Calculated properties

Formula  Symmetry  System  Method  Result
orthorhombic Ti3W2B4  Immm  partner: Cu(111)  r2SCAN meta-GGA  work of adhesion Wad on Cu(111) (r2SCAN) 3.35 J m-2
orthorhombic Ta3WNiSi  Cmm2  partner: Cu(111)  r2SCAN meta-GGA  work of adhesion Wad on Cu(111) (r2SCAN) 4.18 J m-2; wetting ratio Wad/2γ with Cu(111) (r²SCAN) 1.33